First-principles data

Calculations on polar orthorhombic (space group No. 29) Hf0.5Zr0.5O2 co-substituted with Al (12.5% of cation sites) and Ge (6.25% of cation sites) plus compensating O-site vacancies (3.12% of O sites) (σ = 0, single SQS configuration, Hf13Zr13Al4Ge2O62) with r2SCAN+rVV10 (remark: the polar phase is strongly distorted) yield an average QTAIM atomic charge of Al of 2.59 e, an average QTAIM atomic charge of Hf of 2.71 e, an average QTAIM atomic charge of Zr of 2.69 e, an average QTAIM atomic charge of Ge of 2.51 e and an average QTAIM atomic charge of O of -1.38 e.
Calculations on a C atom (in C6H6N; bonded to H and 2 C, and to 2 Co of the surface) of the adsorbed product of the step aniline → NHPh* + H* (aniline dissociates at a bond to H) on bare Co(0001) surface (surface coverage 1.19 nm⁻²) with PBEsol ΔSCF on r2SCAN+rVV10 geometries (remark: not checked against measurements; the product may have lower forms) yield a C 1s binding energy plus the adsorbate-free surface's work function, relative to the binding energy of C bonded to H and 2 C in aniline vapor with heavy neighbors 1.39 and 1.40 Å away of -0.13 eV.